Calculated properties

r2SCAN+rVV10 shifted to the HSE06 gap predicts that RbBiSnS3 (space group P2_1/m) has a RI at 589 nm (vibration direction 10° from a) of 2.96, a refractive index along the b axis at 589 nm of 3.08 and an index of refraction at 589 nm almost perpendicular to the ab-plane of 3.15. r2SCAN shifted to the HSE06 gap gives KBS2O8 (space group P4/ncc) a n_o(589 nm) of 1.59 and a c-axis refractive index at 589 nm of 1.57. r2SCAN+U shifted to the HSE06 gap predicts that Na2CrCl4 (space group P21/c) has an index of refraction at 589 nm for light polarized 38° from the c-axis of 1.66, a refractive index along the b axis at 589 nm of 1.70 and a RI at 589 nm (vibration direction 41° from a) of 1.71. r2SCAN+rVV10 shifted to the HSE06 gap gives MgSnGe2Cl8 (space group P-1) a RI at 589 nm (vibration direction 28° from a) of 2.09, an index of refraction at 589 nm for light polarized 49° from the c-axis of 2.11 and an index of refraction at 589 nm for light polarized 41° from the c-axis of 2.13. r2SCAN+rVV10 shifted to the HSE06 gap predicts that HgHfSe2 (space group R-3m) has a n_o(589 nm) of 4.56 and a c-axis refractive index at 589 nm of 3.20. r2SCAN shifted to the HSE06 gap gives TlV2S4 (space group Imm2) a refractive index at 589 nm for light polarized along a of 3.61, a refractive index along the b axis at 589 nm of 3.41 and a c-axis refractive index at 589 nm of 2.93. r2SCAN shifted to the HSE06 gap predicts that iron thiogallate (space group I-42m) has a n_o(589 nm) of 2.34 and a c-axis refractive index at 589 nm of 2.40. r2SCAN shifted to the HSE06 gap gives Cs2PbF4 (space group I4/mmm) a n_o(589 nm) of 1.65 and a c-axis refractive index at 589 nm of 1.64. r2SCAN+rVV10 shifted to the HSE06 gap predicts that ordered Rb0.5Na0.5InBr4 (space group I-4m2) has a n_o(589 nm) of 1.74 and a c-axis refractive index at 589 nm of 1.83. r2SCAN shifted to the HSE06 gap gives AgPdO(PO4) (space group P-1) a RI at 589 nm (vibration direction 39° from a) of 2.12, a RI at 589 nm (vibration direction 53° from a) of 2.89 and an index of refraction at 589 nm for light polarized 36° from the c-axis of 3.76. r2SCAN shifted to the HSE06 gap gives KCuPdF6 (space group P2) a c-axis refractive index at 589 nm of 1.54, a refractive index at 589 nm for light polarized along a of 1.75 and a refractive index along the b axis at 589 nm of 1.90. r2SCAN shifted to the HSE06 gap predicts that Ga2MoO6 (space group P4_2/mnm) has a n_o(589 nm) of 2.50 and a c-axis refractive index at 589 nm of 2.65. r2SCAN+U shifted to the HSE06 gap predicts that Mg30CoSnO32 (space group P4/mmm) has a n_o(589 nm) of 1.80 and a c-axis refractive index at 589 nm of 1.88. r2SCAN shifted to the HSE06 gap predicts that RbLiZrF6 (space group P-31c) has a n_o(589 nm) of 1.42 and a c-axis refractive index at 589 nm of 1.41. r2SCAN+rVV10 shifted to the HSE06 gap predicts that NaHgBrF2 (space group P2_1/m) has a refractive index along the b axis at 589 nm of 1.73, an index of refraction at 589 nm for light polarized 42° from the c-axis of 1.76 and a RI at 589 nm (vibration direction 27° from a) of 1.99. r2SCAN+rVV10 shifted to the HSE06 gap gives Sc(NH3)Br3 (space group P-1) a RI at 589 nm (vibration direction 13° from a) of 1.88, an index of refraction at 589 nm for light polarized 39° from the c-axis of 1.90 and a real part of the refractive index at 589 nm with the electric field 50° off the b axis of 1.95. r2SCAN+rVV10 shifted to the HSE06 gap gives Bi3AsTe3S3 (space group R3m) a n_o(589 nm) of 6.78 and a c-axis refractive index at 589 nm of 5.22. r2SCAN shifted to the HSE06 gap gives Y2GeWO8 (space group I-4) a n_o(589 nm) of 2.09 and a c-axis refractive index at 589 nm of 2.00. r2SCAN+rVV10 shifted to the HSE06 gap gives aluminum antimonide (space group P4_2/mnm) a n_o(589 nm) of 3.67 and a c-axis refractive index at 589 nm of 3.43. In experiments on AlSb (cubic, F-43m), the refractive index is 3.2 (at 5000 nm). In experiments on AlSb (zincblende, F-43m), the refractive index is 3.4 (300 K). r2SCAN shifted to the HSE06 gap predicts that BaZn3(CO3)4 (space group R32) has a n_o(589 nm) of 1.80 and a c-axis refractive index at 589 nm of 1.62. r2SCAN shifted to the HSE06 gap gives CeNpN2Te (space group I4mm) a n_o(589 nm) of 3.49 and a c-axis refractive index at 589 nm of 3.25. r2SCAN+U+rVV10 shifted to the HSE06 gap gives V2Cl3F (space group C2/m) a refractive index (589 nm, nearly ⊥ bc plane) of 1.76, a refractive index along the b axis at 589 nm of 1.80 and an index of refraction at 589 nm for light polarized 3° from the c-axis of 1.81. r2SCAN shifted to the HSE06 gap gives lanthanum magnesium pentaborate (space group P2_1/c) a RI at 589 nm (vibration direction 17° from a) of 1.68, a refractive index along the b axis at 589 nm of 1.69 and an index of refraction at 589 nm for light polarized 59° from the c-axis of 1.71. r2SCAN+rVV10 shifted to the HSE06 gap predicts that Pb2SbI (space group R-3m) has a n_o(589 nm) of 5.54 and a c-axis refractive index at 589 nm of 5.17. r2SCAN+rVV10 shifted to the HSE06 gap predicts that Cs2CaTe2 (space group Ibam) has a refractive index at 589 nm for light polarized along a of 2.10, a refractive index along the b axis at 589 nm of 2.08 and a c-axis refractive index at 589 nm of 2.12. r2SCAN+rVV10 shifted to the HSE06 gap predicts that C22H30N12NiO8 (space group P-1) has a real part of the refractive index at 589 nm with the electric field 33° off the b axis of 1.62, a refractive index (589 nm, nearly ⊥ bc plane) of 1.74 and an index of refraction at 589 nm for light polarized 24° from the c-axis of 1.83. r2SCAN+rVV10 shifted to the HSE06 gap predicts that BaYCuTe3 (space group P2_1/m) has a RI at 589 nm (vibration direction 37° from a) of 2.98, a refractive index along the b axis at 589 nm of 3.17 and an index of refraction at 589 nm for light polarized 52° from the c-axis of 3.26. r2SCAN shifted to the HSE06 gap gives Sr2PtO4 (space group Cmce) a refractive index at 589 nm for light polarized along a of 3.20, a refractive index along the b axis at 589 nm of 2.28 and a c-axis refractive index at 589 nm of 3.47. r2SCAN+rVV10 shifted to the HSE06 gap predicts that C6H4N2O6 (space group P2_1/c) has an index of refraction at 589 nm for light polarized 43° from the c-axis of 1.76, a refractive index along the b axis at 589 nm of 1.94 and a RI at 589 nm (vibration direction 43° from a) of 2.49. r2SCAN+rVV10 shifted to the HSE06 gap predicts that La4Te3S4 (space group C2/m) has a refractive index along the b axis at 589 nm of 2.68, an index of refraction at 589 nm for light polarized 50° from the c-axis of 2.77 and a RI at 589 nm (vibration direction 40° from a) of 3.35. r2SCAN shifted to the HSE06 gap gives InGaIrO6 (space group P-31c) a n_o(589 nm) of 4.22 and a c-axis refractive index at 589 nm of 3.84. r2SCAN+rVV10 shifted to the HSE06 gap gives Na3TiCl7 (space group Cm) an index of refraction at 589 nm for light polarized 23° from the c-axis of 1.91, a refractive index along the b axis at 589 nm of 1.97 and a RI at 589 nm (vibration direction 39° from a) of 2.08.